Simulation summary

amorphous In-Ga-Zn-O (In:Ga:Zn = 2:3:1), In atom (bonded to 5 O and 1 H; to 6 O without the defect; 2.11 Å from the defect) at an O vacancy holding two H (charge +2; as one H on metal and a hydroxyl; the missing O was bonded to 1 In and 2 Ga; nearest metals Ga at 1.9 Å, In at 2.1 Å, Ga at 2.5 Å, In at 3.1 Å and Ga at 3.5 Å) / LAK on r2SCAN geometries (remark: such values missed their lab check, which had only other elements; a learned potential made the glass) / ¹¹⁵In NMR quadrupolar coupling parameter C_Q 235 MHz